Computed values

formula  space group  system  theory  result
LiScIrSb  F-43m  (110) surface, 4.5 Å film  vdW-DF-C09  electron work function 2.13 eV
IrRh₅Al₆  C2/m, No. 12  germanium atom occupying an aluminum lattice site (next to 2 Ir and 6 Rh), site fraction 1/18  HSE06  average DOS within approximately ±0.4 eV of the Fermi level 0.271 states/eV per atom